Ba2BiTaO6 [C2/m] by DFT-LDA (remark: doubtful: it includes the strain energy of another functional's geometry) -> formation enthalpy -2.9 eV per atom
NbFeSb half-Heusler by DFT (PBEsol) -> formation enthalpy -0.4 eV per atom